Task: estimate the DFT (r2SCAN) result for Ti$_3$AuO [Pm$\bar{3}$m].
Answer: mean atomic volume 13.9 Å³ per atom

Q: What does DFT (r2SCAN) give for NaGeP [R3m]?
A: The mean atomic volume is 21.7 Å³ per atom.

Q: What does r²SCAN+rVV10 give for ScNiP [F$\bar{4}$3m]?
A: The mean atomic volume is 14.9 Å³ per atom.

Q: What does DFT (r2SCAN) give for ScMo$_2$AlC$_2$ MAX phase?
A: The mean atomic volume is 12.7 Å³ per atom.